With PBEsol ΔSCF on r2SCAN+rVV10 geometries, we obtain for a surface Co atom (bonded to 7 Si, and to Br of the adsorbate; 0.5 Å below the adsorbate-free surface's top heavy atom) beside reacted HBr (split into Br (on Co and Si) and H (on Co)) on bare CoSi2(111) slab whose topmost trilayer is Si–Co–Si (coverage 0.91 per nm²) (remark: its lab check passed, but had no case like this; other products may be lower) a core-level Co 2p3/2 binding-energy shift (relative to the substrate's own line) of -0.31 eV.
With scalar-relativistic ωB97M-V, we obtain for the isolated neutral Si–Ge diatomic system (lowest electronic state found, head-on collision, by centre-of-mass energy) (remark: not checked against measurements) a distance of closest approach (at 1 eV) of 1.689 Å, a distance of closest approach (at 3 eV) of 1.599 Å, a distance of closest approach (at 10 eV) of 1.421 Å, a distance of closest approach (at 30 eV) of 1.190 Å, a distance of closest approach (at 100 eV) of 0.911 Å and a distance of closest approach (at 300 eV) of 0.694 Å.
With HSE06-D3(BJ)//r2SCAN+rVV10, we obtain for the reaction O-H* + HfCl4 → O-HfCl3* + HCl at a full inhibitor layer of aniline (bound by aniline + OH* → C6H6N* + H2O; 2.7 per nm²), less one molecule per cell, on native oxide of molybdenum, modeled as amorphous MoO3 with 4.1 OH per nm² (1.46 nm² cell) (remark: not checked against measurements; from a constrained structure, not a true saddle; one patch of a glass that a learned potential made) a transition-state energy (relative to the separated reactants) of -0.67 eV, an activation barrier (from the adsorbed state) of 0.51 eV and a shift of the transition-state energy by the inhibitor (inhibited less uninhibited surface, each at its best site) of -0.16 eV.
Calculations on an H atom (neighbours Ga at 1.64 Å (which has 3 O), Ga at 1.86 Å (4 O), Zn at 2.18 Å (4 O); nearest O at 2.49 and 2.55 Å) at an O vacancy holding two H (charge +2; as one H on metal and a hydroxyl; the missing O was bonded to 2 Ga and 1 Zn; nearest metals Ga at 1.8 Å, Ga at 1.9 Å, Zn at 2.1 Å, Ga at 2.5 Å and Ga at 3.7 Å) in amorphous In-Ga-Zn oxide (In:Ga:Zn = 2:1:1) with r²SCAN (remark: such values missed their lab check, which had only other elements; a learned potential made the glass) yield a quadrupole coupling C_Q of ²H of 0.083 MHz and a field-gradient asymmetry η of 0.16.
Calculations on a 6-atom W cluster on fluorinated α-Al2O3(0001), with 15.3 bridging F per nm² (lowest heaped or upright form) with r2SCAN+rVV10 yield a shortest W-W distance within the cluster of 2.36 Å, a shortest distance to a surface F atom of 2.35 Å, a net Bader charge on the cluster of 0.09 e, a net Hirshfeld spin moment on the cluster of 2.0 μB and an adhesion energy against the free cluster frozen in this shape (positive if bound) of 0.83 eV.
Calculations on the reaction toluidine → C7H8N* + H* (by C-H scission; toluidine = p-toluidine) on bare Cu(111) (0.88 nm² cell) with optB88-vdW//r2SCAN+rVV10 (remark: r2SCAN+rVV10 missed its lab check on barriers) yield an activation barrier (from the adsorbed state) of 1.58 eV and a transition-state energy (relative to the separated reactants) of 0.48 eV.
With HSE06+D3(BJ), we obtain for an O vacancy near the interface of amorphous HfO2 on monolayer WSe2 (1.5 Å into the amorphous HfO2 from interface 2, at a site bonded to 3 Hf) (remark: one site in one model; this method missed its lab check) an isotropic Hf-177 hyperfine coupling of the atom with the most spin (charge state +1) of 107.3 MHz.
With DD-PBE0 on HSE06 geometries, we obtain for C on Si's site next to interstitial C in diamond cubic Si (Fd-3m) (charge 0, spin 1, about D2d symmetry, nucleus: Si with 4 Si at 2.35 Å, 3.43 Å from the atom with the most spin, mean of 8 alike) (remark: the isotropic part lacks core polarization) an isotropic ²⁹Si hyperfine coupling a of -16.8 MHz and an axial ²⁹Si hyperfine coupling b (A∥ = a + 2b) of -2.30 MHz.
Calculations on a Zn atom (bonded to 3 O; to 4 O without the defect; 2.64 Å from the defect) at an O vacancy (charge +2; the missing O was bonded to 1 Ga and 2 Zn; nearest metals Zn at 2.3 Å, Zn at 2.6 Å, Zn at 2.7 Å, Zn at 2.7 Å and Ga at 3.1 Å) in amorphous Ga-Zn-O with Ga:Zn = 1:5 with r²SCAN (remark: such values missed their lab check; a learned potential made the glass; includes a lasting rearrangement of the glass) yield a quadrupole coupling C_Q of ⁶⁷Zn of 53.7 MHz and a field-gradient asymmetry η of 0.49.
With HSE06 ΔSCF on r2SCAN geometries, we obtain for a-InGaZnO4 cooled at a rate of 3 × 10¹² K/s (defect-free) (remark: such values missed their lab check; a learned potential made the glass) a change in the mean binding-energy difference O 1s less In 3d (relative to crystalline In2O3, highest of 7 quenched samples) of 0.18 eV, a scatter (1σ) of the change in the mean binding-energy difference O 1s less In 3d (over 7 quenched samples) of 0.07 eV, a change in the mean binding-energy difference O 1s less Zn 2p (relative to crystalline ZnO, mean over 7 quenched samples) of -0.29 eV, a change in the mean binding-energy difference O 1s less Zn 2p (relative to crystalline ZnO, lowest of 7 quenched samples) of -0.41 eV, a change in the mean binding-energy difference O 1s less Zn 2p (relative to crystalline ZnO, highest of 7 quenched samples) of -0.11 eV and a scatter (1σ) of the change in the mean binding-energy difference O 1s less Zn 2p (over 7 quenched samples) of 0.11 eV.
Calculations on a Si dangling bond (backed by three Si) near the interface of Si2N2O on Si(001) (1.0 Å into the Si from interface 2, total charge 0, reaction: Si-H + HF → Si-F + H2) with HSE06 (remark: one path at one site in one model; the bonds that change differ from those named; not checked against measurements) yield an energy of the initial state relative to the neutral passivated site alone and HF in the gas of 0.65 eV, an energy of the transition state relative to the neutral passivated site alone and HF in the gas of 2.26 eV, an energy of the final state relative to the neutral passivated site alone and HF in the gas of 0.16 eV and a reaction energy from separated reactants to separated products of -0.63 eV.
Calculations on amorphous HfO2 with an initial OH coverage of 6.7 nm⁻², after substitution of 6.7 OH/nm² by Cl (1.20 nm² cell) with HSE06//r2SCAN+rVV10 (remark: a rebuilt layer, which a real surface needn't reach; one patch of a glass that a learned potential made) yield a shift of the vacuum level from the unmodified surface (against the potential deep in the slab) of 2.25 eV.
With r2SCAN ΔSCF on r2SCAN+rVV10 geometries, we obtain for an N atom (in H8NSi3; bonded to 3 Si) of the adsorbed product of the step O-H* + SiH3(NSi2H6) → O-SiH2(NSi2H6)* + H2 on amorphous SiO2 with 4.1 OH per nm² (coverage 0.69 per nm²) (remark: not checked against measurements; one small patch, and a learned potential made the glass; the surface is metastable, as it has a lower form; the product may have lower forms) a core-level N 1s binding-energy shift (relative to N bonded to 3 Si in gaseous SiH3(NSi2H6)) of -0.27 eV, an initial-state part of the N 1s shift (relative to N bonded to 3 Si in gaseous SiH3(NSi2H6)) of 0.44 eV and a final-state (screening) part of the N 1s shift (relative to N bonded to 3 Si in gaseous SiH3(NSi2H6)) of -0.71 eV.
Calculations on the C vacancy at the Si core of the Lomer edge dislocation in SiC (No. 216) (Burgers vector 1/2⟨110⟩, line along ⟨110⟩, glide plane (001), core structure: 5/7 ring, one defect per 12.3 Å of line) with r²SCAN (remark: this method missed its lab check in Si; the crystal between the cell's cores is strongly sheared) yield a binding energy to the dislocation (positive if they attract, charge +2) of 1.51 eV, a binding energy to the dislocation (positive if they attract, charge +1) of 1.86 eV and a binding energy to the dislocation (positive if they attract, charge 0) of 2.31 eV.
Calculations on atomic F adsorbed on θ-TaN(0001), with a full layer of NH in the places of the next N (coverage 1.12 per nm²) with vdW-DF2 (remark: not checked against measurements; an idealized termination; at best metastable, as a reacted form is lower in r2SCAN+rVV10; a bond of the surface opens) yield an adsorption energy (negative if bound) of -4.02 eV and an adsorption energy (against half a free F2 molecule) of -3.11 eV.
With ωB97M-V//ωB97X-D3(BJ), we obtain for the gas-phase dissociation NbO(OMe)2⁺ → Nb(OMe)2⁺ + O (remark: not checked against measurements; unsure, as CCSD(T) disagrees) a dissociation energy at 0 K of 6.55 eV.